Calculated properties

When SrTiO3 (P4mm) is calculated with AM05 (remark: doubtful), the lowest optical phonon at the zone centre (negative if imaginary) is -58.30 cm⁻¹.
When CsYHf2O6 (cesium yttrium hafnium oxide) (P4/mmm) is calculated with PET-OMat-S (machine-learned potential), the lowest optical phonon at the zone centre (negative if imaginary) is -151.2 cm⁻¹.
When MnPtNi6 (Pmm2) is calculated with PET-OMat-S (machine-learned potential), the lowest optical phonon at the zone centre (negative if imaginary) is 108.6 cm⁻¹.
When nitratine (NaNO3) (R-3c) (-3% biaxial strain in the (0001) plane) is calculated with PET-MAD-S 1.6 (machine-learned potential), the lowest optical phonon at the zone centre (negative if imaginary) is 81.32 cm⁻¹.
We ran PET-OMat-S+D3(BJ) (machine-learned potential) on a sheet of ordered In0.5Ga0.5S0.5Se0.5 (strained +3% along both in-plane axes) and found that its lowest optical phonon at the zone centre (negative if imaginary) is 46.66 cm⁻¹.
We ran PET-OMat-S (machine-learned potential) on LaHfN2 (lanthanum hafnium nitride) (P4/mmm) and found that its lowest optical phonon at the zone centre (negative if imaginary) is -184.2 cm⁻¹.
We ran WC on MgS (P63mc) and found that its lowest optical phonon at the zone centre (negative if imaginary) is 67.81 cm⁻¹.
When Co2PdNiAs2 (P-62m) is calculated with PET-OMat-S (machine-learned potential), the lowest optical phonon at the zone centre (negative if imaginary) is -25.92 cm⁻¹.